DFT results

Crystal; Space group; Case; Theory; Remark; Result
CdI2-type HfTe₂; -; point defect Ni_{Hf}, 1/9 substitution; r2SCAN; doubtful: it includes the strain energy of another functional's geometry; energy of substitution 3.43 eV
AgF2H; R-3m; neutral H vacancy, 32-atom cell; PBEsol; -; "theoretical widest DOS gap near the Fermi level EF 1.405 eV; theoretical highest occupied to lowest unoccupied eigenvalue gap 0.000 eV"
CdSn₂I₆; #12; two-dimensional (2D) nanosheet, 1 ML; rVV10; -; conduction band minimum below the vacuum level 4.11 eV
YInSe3; P3m1; neutral In vacancy, 35-atom cell; HSE06+D3(BJ); doubtful: the moment doesn't fit the electron count, so bands are partly filled on this k-mesh; "theoretical widest DOS gap near the Fermi level EF 1.498 eV; theoretical highest occupied to lowest unoccupied eigenvalue gap 0.000 eV; net spin magnetic moment per cell 0.500 μ_B; largest on-site spin moment 0.235 μ_B"
LaTiO₃; #167; -; PBEsol+DMFT; -; "largest lasting magnetic moment of any d shell in the paramagnetic regime 0.377 μ_B; maximum equal-time d-shell moment 1.352 μ_B"
Ti8AlGa5; C2/m; -; HSE06; -; theoretical energy band gap 0.00 eV
Pt₂Sn₃; #167; (10-11)-oriented surface, thickness t = 11.1 Å; PBEsol; -; electron work function 4.44 eV
TaRuRh2; P4/mmm; -; mBEEF; -; DOS within ~0.4 eV of EF 0.701 states/eV per atom
LaCuHf₂N₄; #63; point defect Sr_{La}, 1/6 substitution; r2SCAN; -; energy of substitution 1.80 eV
YFe2Ge2; I4/mmm; (100) surface, 7.9 Å film; HISS; -; magnetic moment per atom 1.05 μB/atom
Mg₃Zn₈Al; #160; point defect Ca_{Mg} (next to 1 Al, 3 Mg and 12 Zn), 16.7% Ca-doped; HSE03; -; DOS within ~0.4 eV of EF 0.301 states/eV per atom
AsP5; Cm; -; r²SCAN-L; -; electron effective mass m* 0.28 m₀
Li₂Ba₂SbBi; #187; -; r2SCAN; -; E_form -1.09 eV/atom
Ba₂Zr₆O₁₃; #12; point defect V_{O}⁰ (site 1 of 7), 42-atom simulation cell; r2SCAN; -; "average outward displacement of the defect's nearest neighbors 0.092 angstrom; maximum host-atom displacement Δr_max 0.534 angstrom"
keatite (SiO2); P43212; F substituting for O (site 1 of 3), 1 in 24; r2SCAN; doubtful: differences from other cells or methods may come from unequal k-meshes, smearings or other settings; largest on-site spin moment 0.138 μ_B
NbRh₂Al; #123; -; r2SCAN; -; average volume per atom 14.4 A^3/atom
Ca₄Al₅NiO₁₃; #112; middle one of the dopant pairs; PBEsol+DMFT; -; "largest lasting magnetic moment of any d shell in the paramagnetic regime 2.682 μ_B; maximum equal-time d-shell moment 2.730 μ_B"
ScZrSi; #189; point defect V_{Zr}⁰, 27-atom simulation cell; OFR2; -; DOS within ~0.4 eV of EF 0.956 states/eV per atom
MgVF₆; #148; point defect Cl_{F}, 1/24 substitution; SOGGA; doubtful: the cells may differ in a second way, such as a distortion that only some of them made, so their differences needn't come from the stated change; DOS within ~0.4 eV of EF 0.491 states/eV per atom
MgLaPd₂Ga; #119; point defect Si_{Ga}, 1/5 substitution; PBEsol; -; DOS within ~0.4 eV of EF 0.599 states/eV per atom
BaGa₄; #139; (100)-oriented surface, thickness t = 9.1 Å; PBEsol; -; theoretical energy band gap 0.00 eV
HfTa₃V₈; #156; -; r²SCAN+D3(BJ); -; DOS within ~0.4 eV of EF 1.170 states/eV per atom
C40 TaGe₂; -; (11-20)-oriented surface, thickness t = 9.1 Å; r2SCAN; -; electron work function 4.18 eV
Rb₆Na₂Au₄BiSb₃; #8; -; BLYP; doubtful: it includes the strain energy of another functional's geometry; E_form -0.53 eV/atom
ZrTi6Sn4; C2/m; Al substituting for Sn (12-fold site), 1 in 12; PET-OMat-S (machine-learned potential); -; energy of substitution 0.48 eV
Fe₄Co₃; -; slab cut parallel to the (001) plane, film thickness ~10 Å, {100}-oriented with respect to the parent cubic axes, Ru in place of the outermost Fe; LDA; -; "DOS within ~0.2 eV of EF 1.751 states/eV per atom; spin polarization near the Fermi level -27.49 %; largest on-site spin moment 2.620 μ_B"
Ta₂NbCN₂; #156; (11-20)-oriented surface, thickness t = 5.9 Å; optB88-vdW; -; theoretical energy band gap 0.00 eV
TiTaC; #160; -; r²SCAN-L; -; DOS within ~0.4 eV of EF 0.655 states/eV per atom
ordered Y₂Si₁.₅Ge₁.₅; #8; -; PBEsol; -; E_form -0.80 eV/atom
SrCaSi; #216; -; PBEsol+D3(BJ); -; theoretical smallest direct gap 0.396 eV
NiAgAl₃; #160; (11-20)-oriented surface, thickness t = 8.5 Å; PBEsol; -; γ_surf 1.28 J/m2
Mg2Pd; I4/mcm; -; r2SCAN; -; average volume per atom 18.8 A^3/atom